compound; space group; functional; formation energy referenced to the Cmmm phases of Ta2O5 and Nb2O5 [meV atom⁻¹]
monoclinic TaNbO5; C2/m; GGA-PBEsol; -0.267
monoclinic ordered Ta1.5Nb0.5O5; Cm; LDA; -0.495